Task: estimate the rev-vdW-DF2 result for subsurface interstitial P under the Si/Ti-terminated C54-TiSi2(131) surface (axes a < b < c, 1.4 P atoms/nm², most stable site 2.15 to 4.3 Å deep) (remark: metastable, as a structure with a displaced host atom lies over 1 eV lower).
Answer: P vib. freq. (fixed host, min. of 3 modes) 222 cm^-1, middle of the three vibrational frequencies of P (host atoms fixed) 263 cm^-1 and vibrational wavenumber of P in the frozen host (highest of its three modes) 482 cm^-1

Task: estimate the rev-vdW-DF2 result for the transition state for diffusion of P into the Mo/Si-terminated tetragonal MoSi2(110) surface (1.9 phosphorus atoms per square nanometre, between its most stable site on the surface and its most stable site 2.15 to 4.3 Å down) (remark: the saddle leads to a state with a displaced host atom).
Answer: frequency ν of the softer of the two P vibrations perpendicular to the diffusion path, host held fixed 332 cm^-1 and frequency ν of the stiffer of the two P vibrations perpendicular to the diffusion path, host held fixed 498 cm^-1